DFT results

Compound, Case, Functional, Remark, ¹⁷O quadrupole coupling C_Q (eQV_zz/h) [MHz], Asymmetry parameter of the nuclear quadrupole interaction
InGaZnO4 (amorphous), "O atom (bonded to 1 In, 2 Ga and 1 Zn; to 1 In, 1 Ga and 1 Zn without the defect; 3.83 Å from the defect) at interstitial H (charge -1; as a hydroxyl; nearest metals Ga at 2.4 Å, Zn at 2.7 Å, In at 2.7 Å, Ga at 2.9 Å and Ga at 3.0 Å)", DFT-r2SCAN, "such values missed their lab check; a learned potential made the glass; metals trap two of the electrons, and in HSE06 such forms are almost never as stable as charge +1; includes a lasting rearrangement of the glass; the sign means little, as η is near 1", 1.64, 0.92